ωB97M-V/SMD//B3LYP-D4 with no outer waters predicts that the AsO(C6H4O2)(OH)²⁻ ion in water solution (trigonal pyramidal, singlet, ligand bound by 1 phenolic O; ligand, in any protonation state: catecholate) has a bond order (Wiberg) between As and the ligand phenolic O of 0.59, a Wiberg bond index (WBI) of the As–oxo bond of 1.14 and an As–OH Wiberg bond index of 0.74.